We ran optB88-vdW//r²SCAN+rVV10 on the reaction Si(OH)(OtBu)3 → Si(OH)(OtBu)2* + OtBu* (Si(OH)(OtBu)3 = tris(tert-butoxy)(hydroxy)silane) on bare (0001) face of ruthenium (1.01 nm² cell) (remark: not checked against measurements) and found that its reaction energy (from the separated reactants to the adsorbed products, with the surface annealed) is -2.22 eV.